First-principles data

Formula & Symmetry & Method & Result & experiment \\
\hline
Rh2O3(II)-type Fe₂O₃ & - & vdW-DF2 & magnetization M 1.56 μB per atom & Fe2O3 (γ, Fd-3m): saturation moment per atom 0.46 μB (extrapolated to 0 K) \\
tetragonal palladium copper germanide Pd₄Cu₃Ge & I4/mmm, No. 139 & LDA & D(E) averaged from about 0.2 eV below to about 0.2 eV above E_F 0.326 states/eV per atom & - \\